Computed values

[r2SCAN with HSE06 band edges] 4H-SiC(000-1) covered by ScRh (remark: this method failed its lab check): electron barrier = 1.78 eV, hole barrier = 1.35 eV
[r2SCAN+rVV10] tetragonal Sr2TiO4(001)/tetragonal InGaP2(100) [zincblende (110)] interface: work of separation = 0.82 J/m², shortest distance across = 2.15 Å, interface dipole = -2.45 eV
[r2SCAN+rVV10 with HSE06 band edges] rhombohedral NiBr2(0001) on an InSe(0001) [P-6m2] substrate: valence offset (film less substrate) = -1.44 eV, conduction offset (film less substrate) = 0.74 eV
[r2SCAN+rVV10] fcc Cu(111)/monoclinic ZrO2(110) interface (remark: this method failed a lab check: work of separation): work of separation = 1.09 J/m²
[r2SCAN+rVV10 with HSE06 band edges] rock-salt GdSb(100) contact to rhombohedral NaRhO2(10-14) (remark: this method failed a lab check: a barrier's change between two metals on one substrate; 4f levels left out): electron barrier = 1.85 eV, hole barrier = 1.39 eV
[r2SCAN with hybrid band edges] amorphous La0.7B0.3O1.5 on GaN (remark: a learned potential made the glass; this method failed a lab check: barrier for electrons): electron barrier = 2.053 eV
[r2SCAN] a-Al0.5Ga0.5O1.09N0.27/Ge (remark: a learned potential made the glass; this method failed its lab check): insulator density = 3.874 g/cm³, insulator's optical permittivity = 3.257
[r2SCAN+rVV10] I4/mcm Pt3Ge(112) on P213 CoSi(110): work of separation = 3.59 J/m², shortest distance across = 2.30 Å, contact potential = 0.08 eV
[r2SCAN] Si(110) covered by BaSi, with In segregation: interface energy = 0.52 J/m²
[r2SCAN] a-HfSiO4 with a MnSi metal gate (remark: a learned potential made the glass; this method failed a lab check: effective work function on HfO₂): effective work function = 4.530 eV
[r2SCAN+rVV10 with HSE06 band edges] Pnma GeS(100) on Fdd2 PtF4(110): valence offset (film less substrate) = 0.80 eV, conduction offset (film less substrate) = -0.81 eV
[r2SCAN+rVV10] orthorhombic CaZrO3(010)/cubic CoSi2(110) interface (remark: carriers leaked into the film; this method missed its lab check): electronic permittivity of the film along the normal = 4.23
[r2SCAN+rVV10 with HSE06 band edges] cubic ScPt3(100) contact to orthorhombic InGaN2(100) [wurtzite (11-20)] (remark: this method failed a lab check: a barrier's change between two metals on one substrate): electron barrier = 0.57 eV, hole barrier = 1.03 eV
[r2SCAN with HSE06 band edges] AlGaN2(0001) covered by ZrCu5 (remark: this method failed its lab check): electron barrier = 1.56 eV, hole barrier = 2.63 eV
[r2SCAN] a-HfO2 with a largely disordered AlIr metal gate, with 4.5 interfacial O atoms per nm² (remark: a learned potential made the glass): work function of the parted electrode = 5.176 eV
[r2SCAN] a-Ta0.7Hf0.3O2.35/monolayer MoS2 (remark: a learned potential made the glass; this method failed its lab check): insulator density = 7.261 g/cm³, insulator's optical permittivity = 3.925